compound & space group & case & theory & remark & result & expt. \\
\hline
orthorhombic TaPt & Cmcm, No. 63 & -1.5% biaxial strain in the (010) plane & HSE & - & calculated E$_{gap}$ 0.00 eV & unstrained TaPt (phase not stated): band gap = 0 eV (a metal, no gap) \\
RbK2WS4 & I-42m & - & r²SCAN & doubtful: the cell and its end members may not have kept one structure & enthalpy of mixing ΔH$_{mix}$ from the I-43m end members K$_{3}$WS$_{4}$ and Rb$_{3}$WS$_{4}$ 0.626 meV atom⁻¹ & - \\
tetragonal Zr$_{2}$WIn & P4/mmm, No. 123 & - & HSE & without LO-TO splitting & maximum zone-center phonon frequency (no LO-TO splitting) 228 1/cm & - \\
cubic TiNiCoAl & F-43m, No. 216 & - & GGA-PBEsol & - & B$_{0}$ 190 GPa & - \\
B2 CoAl & Pm-3m & - & MS-B86bl & - & volume 11.4 Å^3/atom & - \\
trigonal PtPd$_{2}$ & P-3m1, No. 164 & +3% biaxial strain in the (0001) plane, other dimensions held & EAM (force field) & - & E$_{strained}$ − E$_{unstrained}$ 37.75 meV atom⁻¹; half-trace of the in-plane stress tensor (compression negative) 11.91 GPa & - \\
orthorhombic NbW$_{2}$CN$_{2}$ & Amm2, No. 38 & - & LAK & - & DOS within ~0.2 eV of E$_{F}$ 0.344 states/eV per atom & - \\
monoclinic Be$_{2}$Zn$_{4}$S$_{2}$Te$_{3}$Se & C2, No. 5 & - & r²SCAN & - & mass per unit volume 4.967 g/cm^3; avg. NN distance r$_{NN}$ 2.381 Å; cell parameter a 5.634 Å; unit-cell parameter b 16.97 Å; c-axis length 5.632 Å; angle between the a and c axes of the conventional cell 90.37 deg & - \\
orthorhombic CsLiCu$_{2}$Br$_{4}$ & I222, No. 23 & +1% uniaxial strain along [100], other dimensions held & r²SCAN & - & lowest optical phonon frequency at Γ (imaginary shown as negative) 15.74 1/cm; relative permittivity ε$_{r}$ (electronic contribution, averaged over directions) 2.991; long-wavelength refractive index n$_{∞}$ averaged over polarisation directions 1.730 & - \\
cubic Ca$_{2}$Si & Fm-3m, No. 225 & +4.5% uniaxial strain along [001] & PET-MAD-S 1.6 (machine-learned potential) & - & E$_{strained}$ − E$_{unstrained}$ 16.31 meV atom⁻¹; uniaxial normal stress (compression negative) 3.774 GPa & - \\
TiPtNi2 & P4/mmm & - & DFT-LDA & - & E$_{form}$ -0.69 eV atom⁻¹ & - \\
BaCu2Si & Pmmn & - & optB88-vdW & - & DOS within ~0.2 eV of E$_{F}$ 0.338 states/eV per atom & - \\